Computed values

interstitial C near the a-Al<sub>2</sub>O<sub>3</sub>/a-InGa<sub>3</sub>Zn<sub>2</sub>O<sub>8</sub> interface, 0.8 Å into the amorphous InGa3Zn2O8 from interface 2, bonded to 1 Ga + 2 O at charge +2, bonded to 1 Ga + 1 In + 1 O at charge 0; HSE06 (remark: one site in one model; this method missed its lab check); isotropic C-13 hyperfine parameter of the atom with the largest spin population, charge +1 -18.4 MHz
interstitial C near the a-Al<sub>2</sub>O<sub>3</sub>/a-InGaZn<sub>4</sub>O<sub>7</sub> interface, 1.3 Å into the amorphous Al2O3 from interface 2, bonded to 2 O + 1 Zn at charge +2, bonded to 1 Al + 1 In + 2 O at charge 0; HSE06 (remark: one site in one model; this method missed its lab check); isotropic C-13 hyperfine parameter of the atom with the largest spin population, charge +1 61.3 MHz